Simulation summary

the aqueous cleavage of the Al-O bond of Al(OH)2(H2O)-OAl(OH)2(H2O) (a cluster model of Al2O3) by oxalic acid, 3 further explicit waters, etchant at 1 mol/L, a path on which the metal first binds the new group; ωB97M-V/SMD//B3LYP-D4 (remark: this method missed its lab check; includes the metal's uptake of water; the metal may hold too few waters; forms with a further bridge, which can be much lower, were left out); electronic energy of the reactant complex relative to the isolated reactants: -137.6 kJ/mol; electronic energy of the Al–O bond-forming first transition state with respect to the separated reactants: -101.4 kJ/mol; electronic energy of intermediate I1 (bond retained, non-aqua ligand newly attached to the metal) measured from the separated-reactant limit: -150.7 kJ/mol; electronic energy of TS2 (Al–O bond formation) relative to separated reactants: -132.4 kJ/mol
Ge-Si bond breaking by acid hydrolysis (H3O⁺, aqueous) in the GeH2(OH)-SiH3 cluster model of SiGe, 3 further explicit waters, etchant at 1 mol/L, direct path with no adduct; ωB97M-V/SMD//B3LYP-D4 (remark: this method missed its lab check; probably too high, as the hydronium must stay beside the bond); electronic energy of the reactant complex relative to the isolated reactants: -41.6 kJ/mol; E_rel(TS) vs. separated reactants, Ge-O forming, Ge-Si breaking, 4 H transferred: 142.4 kJ/mol; E_el(product complex) − E_el(separated reactants): -51.0 kJ/mol
OH⁻-mediated Ge–Si bond scission in the SiGe model cluster GeH2(SiH3)-SiH3 in water, 4 further explicit waters, etchant at 1 mol/L, direct path with no adduct; ωB97M-V/SMD//B3LYP-D4 (remark: this method missed its lab check); electronic energy of the reactant complex relative to the isolated reactants: -25.2 kJ/mol; electronic energy ΔE of the intermediate (scissile bond broken, incoming group attached to the center) with respect to the free reactants: 52.5 kJ/mol; electronic energy change from the isolated reactants to transition state 2 (hydrogen transfer): 76.9 kJ/mol; E_el(product complex) − E_el(separated reactants): -21.9 kJ/mol
Ge–Si oxidation by H2O2(aq) in SiGe modeled as the GeH2(SiH3)-SiH3 cluster, no further explicit waters, etchant at 1 mol/L, one-step oxidation; ωB97M-V/SMD//B3LYP-D4 (remark: this method missed its lab check); electronic energy of the reactant complex relative to the isolated reactants: -14.0 kJ/mol; electronic energy of the transition state relative to the separated reactants (Ge-O forms, Si-O forms, Ge-Si breaks and O-O breaks): 114.9 kJ/mol; E_el(product complex) − E_el(separated reactants): -448.7 kJ/mol
the aqueous cleavage of the Si-Ge bond of Si(GeH3)3-GeH3 (a cluster model of SiGe) by acid hydrolysis with H3O⁺, 3 further explicit waters, etchant at 1 mol/L, direct path with no adduct; ωB97M-V/SMD//B3LYP-D4 (remark: this method missed its lab check; probably too high, as the hydronium must stay beside the bond); electronic energy of the reactant complex relative to the isolated reactants: -27.7 kJ/mol; E_rel(TS) vs. separated reactants, Si-O forming, Si-Ge breaking, 2 H transferred: 125.3 kJ/mol; E_el(product complex) − E_el(separated reactants): -46.0 kJ/mol
aqueous etch step in which H2O cleaves the Si-Si bond of SiF3-Si(GeH3)3 (cluster model of SiGe), 3 further explicit waters, in pure water, associative path; ωB97M-V/SMD//B3LYP-D4 (remark: this method missed its lab check); electronic energy of the reactant complex relative to the isolated reactants: -29.2 kJ/mol; ΔE_el(separated reactants → TS1, Si–O formation + H transfer): 4.9 kJ/mol; first-intermediate (adduct) electronic energy relative to the free reactants: -42.9 kJ/mol; electronic energy of TS2 (Si–Si bond cleavage) relative to separated reactants: 25.1 kJ/mol; electronic energy ΔE of intermediate 2 (after bond scission, with a new group bound to the centre) referenced to the free reactants: 17.0 kJ/mol; ΔE_elec of the third TS (2 H transfers) relative to the isolated reactants: 18.0 kJ/mol
H3O⁺-assisted cleavage of the Si–N bond of Si(NHSiH3)2(NH2)-NH2 (a Si3N4 model cluster) by H3PO4 in water, 3 further explicit waters, etchant at 1 mol/L, its parts already together, associative path; ωB97M-V/SMD//B3LYP-D4 (remark: this method missed its lab check); electronic energy of the reactant complex relative to the isolated reactants: -98.8 kJ/mol; electronic energy of the Si–O bond-forming first transition state with respect to the separated reactants: -94.4 kJ/mol; electronic energy of INT (adduct) relative to infinitely separated reactants: -176.2 kJ/mol; electronic energy of TS2 (Si-N bond cleavage) relative to the separated reactants: -138.1 kJ/mol; E_el(product complex) − E_el(separated reactants): -200.3 kJ/mol
aqueous cleavage of the Ge-Si bond of Ge(OH)-Si at a corner of a ten-atom cage cut from silicon and capped with H, as on a (111) face, with Si elsewhere (a cluster model of SiGe) by HF, 3 further explicit waters, etchant at 1 mol/L, direct path with no adduct; ωB97M-V/SMD//B3LYP-D4 (remark: this method missed its lab check); electronic energy of the reactant complex relative to the isolated reactants: -34.3 kJ/mol; E_rel(TS) vs. separated reactants, Ge-F forming, Ge-Si breaking, 4 H transferred: 108.6 kJ/mol; E_el(product complex) − E_el(separated reactants): -41.7 kJ/mol
aqueous-phase Si–Ge bond scission by HF + H3O⁺ in the SiGe model cluster Si(GeH3)3-GeH3, 3 further explicit waters, etchant at 1 mol/L, its parts already together, direct path with no adduct; ωB97M-V/SMD//B3LYP-D4 (remark: this method missed its lab check); electronic energy of the reactant complex relative to the isolated reactants: -29.2 kJ/mol; E_rel(TS) vs. separated reactants, Si-F forming, Si-Ge breaking, 3 H transferred: 82.6 kJ/mol; E_el(product complex) − E_el(separated reactants): -70.6 kJ/mol
aqueous cleavage of the Si-O bond of SiF-O at a corner of the cube Si8O12, whose other corners bear H (a cluster model of SiO2) by HF with H3O⁺, 3 further explicit waters, etchant at 1 mol/L, its parts already together, associative path; ωB97M-V/SMD//B3LYP-D4 (remark: this method missed its lab check); electronic energy of the reactant complex relative to the isolated reactants: -24.8 kJ/mol; ΔE_el(separated reactants → TS1, Si–F formation + H transfer): 7.8 kJ/mol; electronic energy of INT (adduct) relative to infinitely separated reactants: -13.1 kJ/mol; ΔE(TS2, Si–O cleavage + H transfer) vs. separated reactants: -3.5 kJ/mol; E_el(product complex) − E_el(separated reactants): -38.6 kJ/mol
H2PO4⁻-induced Si–O bond scission in Si(CH3)(OH)2–OSi(OH)3 (low-k OSG cluster model) in aqueous solution, 3 further explicit waters, etchant at 1 mol/L, associative path; ωB97M-V/SMD//B3LYP-D4 (remark: this method missed its lab check); electronic energy of the reactant complex relative to the isolated reactants: -88.4 kJ/mol; electronic energy of the Si–O bond-forming first transition state with respect to the separated reactants: -29.3 kJ/mol; electronic energy of INT (adduct) relative to infinitely separated reactants: -34.4 kJ/mol; ΔE(TS2, Si–O cleavage + H transfer) vs. separated reactants: 0.8 kJ/mol; E_el(product complex) − E_el(separated reactants): -73.7 kJ/mol
H3O⁺-assisted cleavage of the Si–N bond of Si(NH2)(OH)2-NH2 (a Si3N4 model cluster) by H3PO4 in water, 3 further explicit waters, etchant at 1 mol/L, its parts already together, associative path; ωB97M-V/SMD//B3LYP-D4 (remark: this method missed its lab check); electronic energy of the reactant complex relative to the isolated reactants: -95.3 kJ/mol; electronic energy of the Si–O bond-forming first transition state with respect to the separated reactants: -97.8 kJ/mol; electronic energy of INT (adduct) relative to infinitely separated reactants: -180.3 kJ/mol; ΔE(TS2, Si–N cleavage + H transfer) vs. separated reactants: -122.2 kJ/mol; E_el(product complex) − E_el(separated reactants): -223.4 kJ/mol
NH3-assisted hydrolysis of the Ge-H bond in GeH2(GeH3)-H, a Ge cluster model, in water, 3 further explicit waters, etchant at 1 mol/L, direct path with no adduct; ωB97M-V/SMD//B3LYP-D4 (remark: this method missed its lab check); electronic energy of the reactant complex relative to the isolated reactants: -23.9 kJ/mol; electronic energy of the transition state relative to the separated reactants (Ge-O forms, Ge-H breaks and H transfer): 109.8 kJ/mol; E_el(product complex) − E_el(separated reactants): -0.1 kJ/mol
Sn–O scission reaction between H3PO4 and a water-solvated tin silicate cluster (SnF3-OSi(OH)3), 3 further explicit waters, etchant at 1 mol/L, a path on which the metal first binds the new group; ωB97M-V/SMD//B3LYP-D4 (remark: this method missed its lab check; includes the metal's uptake of water; the metal may hold too few waters; forms with a further bridge, which can be much lower, were left out); electronic energy of the reactant complex relative to the isolated reactants: -197.8 kJ/mol; electronic energy of the Sn–O bond-forming first transition state with respect to the separated reactants: -154.2 kJ/mol; electronic energy of intermediate I1 (bond retained, non-aqua ligand newly attached to the metal) measured from the separated-reactant limit: -213.9 kJ/mol; electronic energy change from the isolated reactants to transition state 2 (hydrogen transfer): -192.7 kJ/mol; electronic energy of the second intermediate (bond intact, new non-water ligand on the metal) relative to separated reactants: -199.6 kJ/mol; TS3 electronic energy (Sn-O bond breaks, vs. free reactants): -161.2 kJ/mol
the aqueous cleavage of the Ge-H bond of Ge(SiH3)3-H (a cluster model of SiGe) by water (helped by NH3), 3 further explicit waters, etchant at 1 mol/L, direct path with no adduct; ωB97M-V/SMD//B3LYP-D4 (remark: this method missed its lab check); electronic energy of the reactant complex relative to the isolated reactants: -26.5 kJ/mol; electronic energy of the transition state relative to the separated reactants (Ge-O forms, Ge-H breaks and H transfer): 103.1 kJ/mol; E_el(product complex) − E_el(separated reactants): 6.3 kJ/mol
cleavage of the Ge–Ge bond in the Ge cluster model Ge(GeH3)(OH)2-GeH3 by aqueous OH⁻, 6 further explicit waters, etchant at 1 mol/L, associative path; ωB97M-V/SMD//B3LYP-D4 (remark: this method missed its lab check); electronic energy of the reactant complex relative to the isolated reactants: -60.9 kJ/mol; ΔE_el(separated reactants → TS1, Ge–O formation + H transfer): -14.7 kJ/mol; first-intermediate (adduct) electronic energy relative to the free reactants: -47.6 kJ/mol; electronic energy of TS2 (Ge–Ge bond cleavage) relative to separated reactants: -12.5 kJ/mol; electronic energy ΔE of intermediate 2 (after bond scission, with a new group bound to the centre) referenced to the free reactants: -18.9 kJ/mol; electronic energy ΔE of the third TS (transfer of H) measured from the isolated reactants: 11.3 kJ/mol